LDA run on C10H12N2O4 (P-1) (remark: doubtful: it includes the strain energy of another functional's geometry) finished: formation energy per atom = -0.50 eV/atom
PET-OMat-S (machine-learned potential) run on Ga2In2Te5Se (P1) finished: bulk modulus K = 19 GPa
r2SCAN-L run on Mn3B4 (Immm), -0.8% biaxial strain in the (100) plane finished: magnetic moment = 0.81 μB/atom
r²SCAN run on SnBr2I2 (C2/c) finished: computed energy gap = 2.40 eV
PET-OMat-S (machine-learned potential) run on VTaMoIr (F-43m) finished: polycrystalline shear modulus in the Voigt-Reuss-Hill approximation = 93.94 GPa, Young's modulus E in the Hill approximation = 249.2 GPa, elastic constant C11 = 373.7 GPa, elastic constant C12 = 172.5 GPa, elastic constant C44 = 89.75 GPa, Poisson's ratio (Voigt–Reuss–Hill average) = 0.327
HSE06 run on BeCd2HgS4 (I-42m) finished: E_onset (α = 10 μm⁻¹) = 3.523 eV, optical reflectance for 589 nm light = 18.82 %, refractive index at 589 nm = 2.532, extinction coefficient κ (λ = 589 nm) = 0.003, refractive index at 193 nm = 2.586, extinction coefficient κ (λ = 193 nm) = 1.224
LDA run on Sc2CoSn (P4/mmm) finished: DOS within ~0.2 eV of E_F = 0.796 states/eV per atom, ⟨v_F⟩ = 3.468 10⁵ m/s
PBE run on Ti3V3Ge5 (C2/m) finished: V/N = 15.0 Å³ per atom